BaMgBiF (P4/nmm) by PET-MAD-S 1.6 (machine-learned potential) (remark: without LO-TO splitting) → maximum zone-center phonon frequency (no LO-TO splitting) 272 cm-1
In₂Au₄PBi (I4/mmm) by PET-OMat-S (machine-learned potential) (remark: without LO-TO splitting) → maximum zone-center phonon frequency (no LO-TO splitting) 259 cm-1
CsAuCdSe₂ (Cmme), +1.5% biaxial strain in (001), no Poisson relaxation by DFT (PBEsol) (remark: without LO-TO splitting) → maximum zone-center phonon frequency (no LO-TO splitting) 232 cm-1
NiPdAg2O4 (P2/m), +2% biaxial strain in the (001) plane by BEEF-vdW (remark: without LO-TO splitting) → maximum zone-center phonon frequency (no LO-TO splitting) 565 cm-1
RbTaSCl₄ (C2), -2% biaxial strain parallel to (010) by r2SCAN meta-GGA (remark: without LO-TO splitting) → maximum zone-center phonon frequency (no LO-TO splitting) 502 cm-1
BaCuAl2 (R-3m) by DFT (PBEsol) (remark: without LO-TO splitting) → maximum zone-center phonon frequency (no LO-TO splitting) 318 cm-1
BaSrSbCl (R3m) by r2SCAN meta-GGA (remark: without LO-TO splitting) → maximum zone-center phonon frequency (no LO-TO splitting) 132 cm-1
MgScTi (P3m1), constrained to the MgScZr lattice by PET-MAD-S 1.6 (machine-learned potential) (remark: without LO-TO splitting) → maximum zone-center phonon frequency (no LO-TO splitting) 225 cm-1